tetragonal Pb₃STe₂ [I4/mmm]; TPSS; calculated electronic band gap 0.4 eV